Simulation summary

crystal, theory, remark, result
a-Al0.69Ba0.17Hf0.14Ox, r2SCAN+rVV10, a learned potential made the glass, site-averaged Al Born charge 2.66 e; site-averaged Ba Born charge 2.66 e; site-averaged Hf Born charge 4.32 e; site-averaged O Born charge -1.95 e
amorphous aluminum magnesium oxynitride (Al0.9Mg0.1O0.58N0.58), r2SCAN+rVV10, a learned potential made the glass, site-averaged Al Born charge 2.59 e; site-averaged Mg Born charge 2.04 e; site-averaged N Born charge -2.32 e; site-averaged O Born charge -2.05 e
a-Hf0.59La0.22Ti0.19Ox, r2SCAN+rVV10, a learned potential made the glass, isochoric specific heat capacity from harmonic phonons at 500 K 0.370 J g⁻¹ K⁻¹; isochoric specific heat capacity from harmonic phonons at 600 K 0.381 J g⁻¹ K⁻¹
a-Si0.71Al0.29Ox, r²SCAN, a learned potential made the glass, ε(0) 4.610